Calculations on the (001) surface of Na3SbS4 [I-43m] (10.7 Å film) with SevenNet-l3i5+D3(BJ) (machine-learned potential) yield a surface energy σ of 0.42 J/m^2.